Relaxed structures from a DFT study of the ligand transfer F* + Ga(NMe2)3 → NMe2* + GaF(NMe2)2, which hands NMe2 to the added Al atom (originally bonded to 5 F) on α-AlF3(01-12) with one added AlF3 unit

They can include metastable forms and reference structures, such as a clean host or a free molecule. Learned potentials proposed many of the starting structures, and made any amorphous part.

A slab (Al49C6F147GaH18N3), relaxed in r2SCAN+rVV10 with the first 56 atoms held:
224
Lattice="13.872 0 0 0.5614 13.8607 0 0 0 30" pbc="T T F"
F 6.68 0.451 6
F 13.616 0.451 6.001
F 3.353 3.916 6
F 10.285 3.914 6.001
F 6.958 7.379 6.001
F 13.898 7.383 6
F 3.633 10.847 6
F 10.57 10.849 6
F 1.965 0.369 7.363
F 8.901 0.369 7.363
F 3.991 1.794 7.396
F 10.927 1.794 7.397
F 5.574 3.834 7.363
F 12.509 3.834 7.362
F 0.663 5.26 7.395
F 7.6 5.259 7.396
F 2.246 7.3 7.363
F 9.181 7.299 7.362
F 4.272 8.725 7.396
F 11.207 8.725 7.395
F 5.854 10.765 7.363
F 12.791 10.765 7.363
F 0.944 12.19 7.396
F 7.88 12.19 7.396
Al 0.153 0.141 7.579
Al 7.089 0.141 7.579
Al 3.762 3.606 7.579
Al 10.697 3.606 7.58
Al 0.434 7.072 7.579
Al 7.37 7.071 7.579
Al 4.042 10.536 7.579
Al 10.978 10.537 7.579
Al 3.605 0.18 7.966
Al 10.541 0.18 7.967
Al 0.277 3.646 7.966
Al 7.214 3.645 7.967
Al 3.886 7.111 7.966
Al 10.822 7.111 7.965
Al 0.559 10.576 7.966
Al 7.494 10.576 7.966
F 6.93 1.913 8.076
F 13.866 1.913 8.076
F 2.002 3.298 8.083
F 8.938 3.297 8.086
F 3.603 5.378 8.076
F 10.539 5.378 8.075
F 5.611 6.763 8.085
F 12.546 6.763 8.082
F 7.211 8.843 8.075
F 14.147 8.843 8.077
F 2.283 10.227 8.084
F 9.219 10.228 8.083
F 3.883 12.308 8.076
F 10.819 12.308 8.077
F 5.891 13.693 8.084
F 12.827 13.693 8.084
F 11.079 3.338 9.42
F 0.807 6.807 9.421
F 7.747 6.811 9.431
F 11.365 10.27 9.418
F 1.089 13.736 9.422
F 8.033 13.732 9.42
F 4.119 3.349 9.452
F 4.401 10.284 9.459
F 3.277 0.602 9.606
F 10.225 0.607 9.615
F 6.904 4.06 9.615
F 13.848 4.073 9.616
F 3.577 7.525 9.616
F 10.507 7.541 9.612
F 7.174 11.002 9.607
F 14.135 11.005 9.619
F 9.353 11.003 10.842
F 5.458 0.592 10.868
F 12.389 0.606 10.881
F 0.662 2.019 10.883
F 7.613 2.003 10.888
F 2.13 4.063 10.94
F 9.07 4.061 10.865
F 4.272 5.468 10.905
F 11.216 5.485 10.879
F 5.743 7.524 10.887
F 12.669 7.537 10.871
F 7.898 8.945 10.901
F 0.943 8.953 10.884
F 4.553 12.401 10.893
F 11.494 12.417 10.883
F 2.415 11.002 10.953
Al 0.269 0.28 11.135
Al 7.208 0.273 11.134
Al 10.815 3.746 11.134
Al 0.55 7.212 11.136
Al 11.098 10.676 11.129
Al 3.886 3.736 11.208
Al 7.489 7.199 11.161
Al 4.169 10.665 11.221
Al 3.735 0.27 11.313
Al 10.676 0.286 11.347
Al 7.356 3.739 11.349
Al 4.023 7.2 11.348
Al 10.958 7.215 11.344
Al 7.639 10.678 11.32
Al 0.411 3.752 11.355
Al 0.695 10.681 11.36
F 3.49 2.019 11.613
F 10.425 2.046 11.616
F 5.616 3.393 11.61
F 12.527 3.422 11.604
F 7.106 5.494 11.611
F 14.023 5.515 11.613
F 2.26 6.887 11.603
F 9.215 6.877 11.607
F 3.772 8.959 11.621
F 10.705 8.981 11.612
F 5.907 10.338 11.621
F 12.807 10.359 11.608
F 7.385 12.439 11.599
F 14.304 12.448 11.617
F 2.543 13.817 11.609
F 9.488 13.811 11.614
F 6.899 0.695 12.891
F 13.841 0.753 12.877
F 10.515 4.214 12.876
F 7.212 7.633 12.9
F 14.097 7.678 12.871
F 10.78 11.144 12.874
F 3.627 4.146 12.957
F 4.41 6.9 13.045
F 8.113 10.49 13.033
F 3.933 11.104 12.974
F 4.683 13.817 13.02
F 11.064 0.014 13.071
F 0.747 3.476 13.08
F 7.79 3.452 13.052
F 11.348 6.951 13.067
F 1.036 10.404 13.082
F 4.256 2.075 14.293
F 5.771 4.123 14.33
F 4.575 9.031 14.291
F 6.079 11.154 14.323
F 9.046 0.664 14.399
F 11.198 2.152 14.416
F 0.92 5.619 14.441
F 7.923 5.604 14.36
F 2.381 7.59 14.371
F 9.345 7.62 14.424
F 11.468 9.094 14.419
F 1.205 12.556 14.407
Al 0.344 0.419 14.524
F 2.106 0.653 14.505
Al 10.905 3.893 14.527
F 12.646 4.115 14.476
Al 0.651 7.36 14.515
Al 11.194 10.826 14.519
F 12.93 11.047 14.46
Al 7.308 0.461 14.553
Al 7.6 7.33 14.589
F 8.176 12.572 14.636
Al 4.04 3.85 14.693
Al 4.337 10.757 14.718
Al 3.886 0.382 14.764
Al 7.766 10.8 14.809
Al 10.803 0.413 14.902
Al 0.554 3.867 14.912
Al 7.487 3.9 14.878
Al 4.156 7.337 14.852
Al 11.095 7.339 14.899
Al 0.848 10.794 14.916
F 2.314 3.515 15.042
F 7.386 9.057 14.958
F 5.659 0.105 15.077
F 12.594 0.086 15.103
F 0.21 2.054 15.144
F 7.166 2.101 15.113
F 9.289 3.558 15.111
F 10.766 5.546 15.127
F 3.82 5.564 15.096
F 5.946 6.998 15.078
F 12.889 7.032 15.088
F 2.61 10.486 15.055
F 9.551 10.5 15.125
F 4.114 12.534 15.124
F 11.038 12.469 15.122
F 0.508 8.995 15.151
F 4.438 3.398 16.412
F 3.849 7.777 16.438
F 4.826 10.444 16.39
F 10.502 0.809 16.491
F 3.691 0.916 16.467
F 0.303 4.244 16.52
F 7.209 4.341 16.466
H 7.885 7.087 16.541
F 10.84 7.753 16.498
F 7.439 10.971 16.532
F 0.569 11.237 16.501
H 8.687 8.623 17.065
C 7.998 7.852 17.395
F 6.088 1.414 17.551
Al 4.565 2.06 17.556
Ga 6.141 10.042 17.746
H 4.491 12.417 17.825
H 5.724 6.498 17.858
N 6.76 8.341 17.865
H 2.059 3.293 18.09
H 8.515 7.225 18.131
C 5.947 7.33 18.534
C 4.88 12.367 18.842
H 4.995 7.752 18.854
H 5.529 13.239 19.008
N 3.713 2.389 19.051
C 2.409 3.027 19.09
N 5.587 11.124 19.061
H 6.472 6.931 19.411
H 1.651 2.371 19.541
H 4.026 12.452 19.526
H 2.434 3.953 19.681
H 5.203 1.606 20.308
C 4.208 2.052 20.369
C 6.098 10.979 20.409
H 6.624 10.028 20.523
H 6.796 11.785 20.675
H 3.548 1.338 20.881
H 4.282 2.944 21.007
H 5.277 10.997 21.137

A slab (Al49C6F147GaH18N3), relaxed in r2SCAN+rVV10 with the first 56 atoms held:
224
Lattice="13.872 0 0 0.5614 13.8607 0 0 0 30" pbc="T T F"
F 6.68 0.451 6
F 13.616 0.451 6.001
F 3.353 3.916 6
F 10.285 3.914 6.001
F 6.958 7.379 6.001
F 13.898 7.383 6
F 3.633 10.847 6
F 10.57 10.849 6
F 1.965 0.369 7.363
F 8.901 0.369 7.363
F 3.991 1.794 7.396
F 10.927 1.794 7.397
F 5.574 3.834 7.363
F 12.509 3.834 7.362
F 0.663 5.26 7.395
F 7.6 5.259 7.396
F 2.246 7.3 7.363
F 9.181 7.299 7.362
F 4.272 8.725 7.396
F 11.207 8.725 7.395
F 5.854 10.765 7.363
F 12.791 10.765 7.363
F 0.944 12.19 7.396
F 7.88 12.19 7.396
Al 0.153 0.141 7.579
Al 7.089 0.141 7.579
Al 3.762 3.606 7.579
Al 10.697 3.606 7.58
Al 0.434 7.072 7.579
Al 7.37 7.071 7.579
Al 4.042 10.536 7.579
Al 10.978 10.537 7.579
Al 3.605 0.18 7.966
Al 10.541 0.18 7.967
Al 0.277 3.646 7.966
Al 7.214 3.645 7.967
Al 3.886 7.111 7.966
Al 10.822 7.111 7.965
Al 0.559 10.576 7.966
Al 7.494 10.576 7.966
F 6.93 1.913 8.076
F 13.866 1.913 8.076
F 2.002 3.298 8.083
F 8.938 3.297 8.086
F 3.603 5.378 8.076
F 10.539 5.378 8.075
F 5.611 6.763 8.085
F 12.546 6.763 8.082
F 7.211 8.843 8.075
F 14.147 8.843 8.077
F 2.283 10.227 8.084
F 9.219 10.228 8.083
F 3.883 12.308 8.076
F 10.819 12.308 8.077
F 5.891 13.693 8.084
F 12.827 13.693 8.084
F 11.082 3.339 9.419
F 4.129 3.363 9.449
F 0.809 6.797 9.421
F 7.751 6.813 9.424
F 11.337 10.267 9.414
F 8.04 13.732 9.424
F 4.378 10.283 9.47
F 1.073 13.748 9.451
F 3.268 0.612 9.592
F 10.242 0.61 9.617
F 6.902 4.074 9.61
F 13.851 4.06 9.62
F 3.581 7.513 9.625
F 10.512 7.538 9.615
F 7.198 10.994 9.618
F 14.136 11.021 9.602
F 5.469 0.597 10.83
F 0.945 8.939 10.842
F 12.395 0.605 10.926
F 0.666 2.008 10.927
F 7.617 2.01 10.886
F 2.134 4.066 10.92
F 9.074 4.072 10.852
F 11.214 5.486 10.88
F 5.74 7.535 10.891
F 12.675 7.535 10.895
F 7.911 8.95 10.902
F 9.339 11.002 10.924
F 4.55 12.386 10.889
F 11.489 12.411 10.872
F 4.286 5.484 10.952
F 2.411 10.997 11.026
Al 7.213 0.275 11.148
Al 10.818 3.742 11.134
Al 0.558 7.201 11.137
Al 7.49 7.211 11.14
Al 11.086 10.673 11.125
Al 0.273 0.27 11.205
Al 3.887 3.737 11.201
Al 4.172 10.662 11.249
Al 3.744 0.27 11.273
Al 7.36 3.746 11.334
Al 10.958 7.211 11.348
Al 0.673 10.667 11.307
Al 10.68 0.283 11.353
Al 0.418 3.742 11.359
Al 4.026 7.213 11.373
Al 7.622 10.677 11.364
F 12.791 10.331 11.549
F 3.497 2.017 11.593
F 10.421 2.047 11.619
F 5.621 3.401 11.605
F 12.529 3.425 11.604
F 7.107 5.513 11.609
F 14.029 5.512 11.611
F 2.269 6.885 11.625
F 9.208 6.883 11.617
F 3.753 8.962 11.631
F 10.697 8.975 11.617
F 5.899 10.307 11.598
F 7.368 12.437 11.612
F 14.29 12.416 11.613
F 2.564 13.789 11.595
F 9.493 13.802 11.604
F 6.939 0.695 12.902
F 3.617 4.143 12.938
F 10.517 4.211 12.875
F 7.188 7.692 12.878
F 14.143 7.674 12.887
F 10.844 11.142 12.877
F 4.782 13.817 12.936
F 13.876 0.674 12.957
F 7.812 3.487 13.03
F 0.891 10.287 13.021
F 4.046 11.024 13.046
F 11.058 0.001 13.074
F 0.771 3.482 13.072
F 11.345 6.938 13.072
F 4.408 7.039 13.112
F 7.936 10.449 13.124
F 2.175 0.761 14.229
F 4.342 2.109 14.222
F 1.171 12.44 14.241
F 5.784 4.179 14.289
F 9.072 0.671 14.413
F 11.215 2.145 14.444
F 0.96 5.604 14.41
F 7.948 5.635 14.353
F 9.346 7.614 14.44
F 11.517 9.076 14.382
Al 10.924 3.885 14.522
F 12.658 4.121 14.454
Al 0.659 7.325 14.535
Al 7.603 7.352 14.515
Al 11.167 10.8 14.529
F 8.152 12.539 14.533
Al 3.886 0.445 14.618
Al 7.336 0.435 14.595
F 2.389 7.613 14.556
Al 0.45 0.354 14.674
Al 4.061 3.84 14.662
F 4.563 9.064 14.75
F 12.911 11.046 14.661
Al 7.495 3.91 14.832
Al 0.796 10.746 14.755
F 5.988 11.099 14.763
Al 10.833 0.394 14.902
Al 0.575 3.833 14.903
Al 11.108 7.33 14.899
F 2.507 10.378 14.851
Al 4.222 10.828 14.895
F 5.629 0.097 15.004
F 7.129 2.131 15.032
F 2.348 3.482 15.039
F 3.811 5.531 15.03
Al 4.183 7.282 14.968
Al 7.771 10.785 14.98
F 3.977 12.629 14.957
F 12.602 0.031 15.092
F 0.219 2.061 15.122
F 9.295 3.557 15.092
F 10.772 5.54 15.133
F 6.001 6.973 15.108
F 12.901 6.996 15.093
F 9.566 10.416 15.062
F 11.002 12.447 15.121
F 0.454 8.991 15.172
F 7.439 8.985 15.157
F 1.666 13.716 16.28
F 3.737 0.886 16.377
F 4.5 3.378 16.378
F 7.226 4.345 16.425
F 10.54 0.763 16.509
F 0.312 4.283 16.49
F 10.861 7.781 16.487
F 0.846 11.216 16.476
H 7.829 0.574 16.619
F 3.936 7.409 16.618
F 7.733 11.102 16.628
N 3.843 11.109 16.931
H 5.256 12.681 17.067
H 7.08 13.302 17.122
H 2.715 9.331 17.27
Ga 2.272 12.206 17.33
C 7.075 0.318 17.433
Al 4.623 1.996 17.464
H 5.855 11.117 17.611
C 4.99 11.778 17.607
C 3.533 9.883 17.726
N 6.268 1.419 17.834
H 4.4 9.228 17.75
H 7.898 2.746 18.166
H 13.804 13.512 18.187
H 8.316 13.854 18.229
H 4.751 12.048 18.638
F 3.584 2.28 18.708
C 7.016 2.354 18.681
H 3.263 10.144 18.754
H 6.401 3.218 18.948
N 1.699 12.661 18.979
C 0.603 13.624 19.039
H 0.393 0.802 19.066
H 7.332 1.868 19.612
H 13.89 13.437 19.946
H 3.279 11.921 20.168
C 2.549 12.73 20.156
H 3.082 13.686 20.245
H 1.926 12.612 21.05

A slab (Al49C2F146H6N), relaxed in r2SCAN+rVV10 with the first 56 atoms held:
204
Lattice="13.872 0 0 0.5614 13.8607 0 0 0 30" pbc="T T F"
F 6.68 0.451 6
F 13.616 0.451 6.001
F 3.353 3.916 6
F 10.285 3.914 6.001
F 6.958 7.379 6.001
F 13.898 7.383 6
F 3.633 10.847 6
F 10.57 10.849 6
F 1.965 0.369 7.363
F 8.901 0.369 7.363
F 3.991 1.794 7.396
F 10.927 1.794 7.397
F 5.574 3.834 7.363
F 12.509 3.834 7.362
F 0.663 5.26 7.395
F 7.6 5.259 7.396
F 2.246 7.3 7.363
F 9.181 7.299 7.362
F 4.272 8.725 7.396
F 11.207 8.725 7.395
F 5.854 10.765 7.363
F 12.791 10.765 7.363
F 0.944 12.19 7.396
F 7.88 12.19 7.396
Al 0.153 0.141 7.579
Al 7.089 0.141 7.579
Al 3.762 3.606 7.579
Al 10.697 3.606 7.58
Al 0.434 7.072 7.579
Al 7.37 7.071 7.579
Al 4.042 10.536 7.579
Al 10.978 10.537 7.579
Al 3.605 0.18 7.966
Al 10.541 0.18 7.967
Al 0.277 3.646 7.966
Al 7.214 3.645 7.967
Al 3.886 7.111 7.966
Al 10.822 7.111 7.965
Al 0.559 10.576 7.966
Al 7.494 10.576 7.966
F 6.93 1.913 8.076
F 13.866 1.913 8.076
F 2.002 3.298 8.083
F 8.938 3.297 8.086
F 3.603 5.378 8.076
F 10.539 5.378 8.075
F 5.611 6.763 8.085
F 12.546 6.763 8.082
F 7.211 8.843 8.075
F 14.147 8.843 8.077
F 2.283 10.227 8.084
F 9.219 10.228 8.083
F 3.883 12.308 8.076
F 10.819 12.308 8.077
F 5.891 13.693 8.084
F 12.827 13.693 8.084
F 11.082 3.338 9.419
F 0.81 6.808 9.425
F 7.751 6.805 9.419
F 4.418 10.261 9.419
F 11.359 10.27 9.423
F 1.089 13.734 9.421
F 8.019 13.738 9.438
F 4.12 3.356 9.459
F 3.289 0.617 9.604
F 10.24 0.603 9.618
F 6.899 4.067 9.612
F 13.853 4.072 9.617
F 3.574 7.52 9.62
F 10.51 7.537 9.614
F 7.18 10.999 9.614
F 14.118 11.002 9.616
F 4.553 12.403 10.846
F 5.459 0.585 10.917
F 12.4 0.606 10.893
F 0.668 2.016 10.884
F 7.613 2.005 10.889
F 2.135 4.065 10.937
F 9.071 4.065 10.851
F 4.273 5.474 10.937
F 11.213 5.485 10.881
F 5.735 7.528 10.871
F 12.672 7.534 10.879
F 7.884 8.946 10.872
F 0.946 8.951 10.882
F 2.409 10.995 10.884
F 9.349 10.993 10.877
F 11.507 12.411 10.884
Al 0.273 0.278 11.137
Al 10.816 3.743 11.134
Al 0.552 7.21 11.143
Al 7.486 7.205 11.134
Al 4.162 10.667 11.133
Al 11.099 10.674 11.139
Al 7.22 0.271 11.174
Al 3.886 3.735 11.219
Al 3.735 0.27 11.311
Al 7.358 3.741 11.338
Al 7.635 10.671 11.346
Al 10.686 0.28 11.356
Al 0.416 3.749 11.356
Al 4.024 7.206 11.359
Al 10.959 7.212 11.35
Al 0.694 10.677 11.35
F 3.49 2.015 11.624
F 10.43 2.043 11.616
F 5.617 3.398 11.609
F 12.532 3.422 11.601
F 7.105 5.508 11.603
F 14.03 5.514 11.616
F 2.266 6.895 11.618
F 9.206 6.89 11.611
F 3.772 8.977 11.612
F 10.71 8.977 11.615
F 5.878 10.351 11.611
F 12.815 10.351 11.616
F 7.386 12.426 11.62
F 14.313 12.441 11.616
F 2.546 13.801 11.587
F 9.506 13.797 11.61
F 6.955 0.7 12.917
F 13.887 0.74 12.892
F 10.511 4.207 12.871
F 7.179 7.686 12.865
F 14.116 7.683 12.879
F 10.792 11.141 12.878
F 3.863 11.15 12.876
F 7.804 3.481 13.033
F 3.619 4.136 12.971
F 4.602 13.774 13.033
F 11.103 0.013 13.073
F 0.772 3.47 13.073
F 11.349 6.943 13.071
F 4.42 6.965 13.074
F 1.08 10.406 13.073
F 8.026 10.391 13.067
F 4.215 2.049 14.309
F 5.762 4.113 14.295
F 9.089 0.664 14.369
F 11.219 2.152 14.438
F 12.655 4.12 14.414
F 0.936 5.621 14.414
F 7.904 5.627 14.353
F 2.398 7.587 14.426
F 9.339 7.589 14.42
F 4.565 9.078 14.406
F 11.491 9.081 14.407
F 12.943 11.04 14.445
F 6.01 11.052 14.417
F 1.211 12.544 14.388
F 8.185 12.516 14.414
Al 10.916 3.891 14.523
Al 0.66 7.354 14.527
Al 7.595 7.352 14.509
Al 4.274 10.801 14.518
Al 11.198 10.815 14.526
Al 0.347 0.412 14.552
Al 7.36 0.406 14.618
F 2.116 0.601 14.653
Al 4.044 3.833 14.709
Al 3.902 0.354 14.788
Al 7.482 3.889 14.842
Al 10.808 0.407 14.913
Al 0.553 3.874 14.904
Al 4.169 7.317 14.912
Al 11.101 7.336 14.911
Al 0.839 10.795 14.908
Al 7.783 10.79 14.9
F 5.647 0.055 14.962
F 12.605 0.078 15.132
F 0.214 2.06 15.127
F 7.152 2.106 15.053
F 2.316 3.528 15.067
F 9.289 3.563 15.091
F 10.785 5.538 15.129
F 3.848 5.555 15.112
F 5.98 7.017 15.096
F 12.901 7.035 15.1
F 0.528 9.004 15.137
F 7.458 8.998 15.119
F 2.646 10.499 15.083
F 9.578 10.475 15.109
F 11.059 12.462 15.128
F 4.147 12.46 15.18
F 4.497 3.363 16.406
F 7.196 4.344 16.422
H 7.633 0.269 16.538
F 3.856 0.821 16.527
F 10.493 0.804 16.501
F 0.247 4.276 16.489
F 3.899 7.782 16.487
F 10.814 7.76 16.493
F 0.589 11.247 16.489
F 7.471 11.185 16.492
H 6.749 13.283 17.214
C 6.907 0.198 17.458
Al 4.688 2.031 17.555
N 6.346 1.431 17.834
H 8.172 2.508 17.933
H 8.175 13.662 18.193
C 7.296 2.285 18.55
F 3.688 2.416 18.791
H 6.838 3.24 18.812
H 7.632 1.798 19.472
